First-principles data

[HSE03] TiKOSe [Pmm2, #25]: net spin moment = 0.25 μB per atom